Calculated properties

CaCu2O4 (space group I41/a) by r2SCAN+U → atomic volume 10.9 Å^3/atom